Simulation summary

CaNi4O8 (R-3m), Fe substituting for Ni (site 1 of 2), 1 in 8; r²SCAN+rVV10; total magnetization of the cell 8 μ_B; maximum spin magnetic moment on a single atom 4.051 μ_B
tetragonal Rb4Cl3Br (I4/mmm, No. 139), Ba substitutional on Rb (next to 2 Br and 4 Cl), 1 out of 16; r2SCAN (remark: doubtful); total magnetization of the cell 0.250 μ_B; maximum spin magnetic moment on a single atom 0.054 μ_B
tetragonal K5CoPoO2 (P4/mmm, No. 123), Bi substitutional on Po, 1 out of 4; PBEsol; total magnetization of the cell 9 μ_B; maximum spin magnetic moment on a single atom 1.762 μ_B
hexagonal Mg3BN3 (P63/mmc, No. 194), Ge substitutional on B, 16.7% Ge substitution; TASK; total magnetization of the cell 1.022 μ_B; maximum spin magnetic moment on a single atom 0.254 μ_B
tetragonal magnesium cadmium zinc telluride (Mg2CdZn2Te5) (I-4m2, No. 119), Sb substitutional on Mg, 1 out of 6; r²SCAN+D3(BJ)-ATM; total magnetization of the cell 1 μ_B; maximum spin magnetic moment on a single atom 0.364 μ_B
monoclinic SrH4O2Cl2 (C2/c, No. 15), Se substitutional on Cl, 1 out of 8; LDA; total magnetization of the cell 1 μ_B; maximum spin magnetic moment on a single atom 0.668 μ_B
monoclinic lithium ruthenium oxide (Li3RuO4) (P2/c, No. 13), F substitutional on O (next to 5 Li and 1 Ru), 1 out of 16; r2SCAN; total magnetization of the cell 1 μ_B; maximum spin magnetic moment on a single atom 1.654 μ_B
orthorhombic MnBiS2Cl (Pnma, No. 62), neutral S antisite on the Bi site, periodic cell with 40 atoms; r2SCAN (remark: not the ground state); total magnetization of the cell 37 μ_B; maximum spin magnetic moment on a single atom 4.517 μ_B
orthorhombic magnesium scandium tin nitride (MgSc2SnN4) (Pmm2, No. 25), neutral vacant Sn site, periodic cell with 32 atoms; r²SCAN+D3(BJ)-ATM (remark: doubtful: the moment doesn't fit the electron count, so bands are partly filled on this k-mesh); total magnetization of the cell 3.842 μ_B; maximum spin magnetic moment on a single atom 1.104 μ_B
rhombohedral Cd5Zn3Se6Te2 (R3m, No. 160), In substitutional on Zn (site 1 of 3), 1 out of 9; r2SCAN (remark: doubtful: the moment doesn't fit the electron count, so bands are partly filled on this k-mesh); total magnetization of the cell 0.556 μ_B; maximum spin magnetic moment on a single atom 0.139 μ_B
CuSnBiSe3 (P21/m), neutral Sn vacancy, 24-atom cell; LDA (remark: doubtful: the moment doesn't fit the electron count, so bands are partly filled on this k-mesh); total magnetization of the cell 0.541 μ_B; maximum spin magnetic moment on a single atom 0.061 μ_B
M-fergusonite LuNbO4, P substitutional on O (4-fold site), 6.25% P substitution; r²SCAN+D3(BJ)-ATM; total magnetization of the cell 1 μ_B; maximum spin magnetic moment on a single atom 0.458 μ_B
La3YO6 (R-3), Ti substituting for Y (site 1 of 2), 1 in 4; r2SCAN; total magnetization of the cell 1 μ_B; maximum spin magnetic moment on a single atom 0.671 μ_B
rhombohedral Zn7S6Se (R3m, No. 160), neutral vacant Zn site (site 2 of 7), periodic cell with 42 atoms; LDA (remark: doubtful: the moment doesn't fit the electron count, so bands are partly filled on this k-mesh); total magnetization of the cell 0.872 μ_B; maximum spin magnetic moment on a single atom 0.097 μ_B
monoclinic PbC2N2S2 (C2/c, No. 15), neutral N antisite on the S site, periodic cell with 28 atoms; LDA; total magnetization of the cell 1 μ_B; maximum spin magnetic moment on a single atom 0.487 μ_B
pyrite-type SiN2, W substitutional on Si, 1 out of 16; r2SCAN; total magnetization of the cell 2 μ_B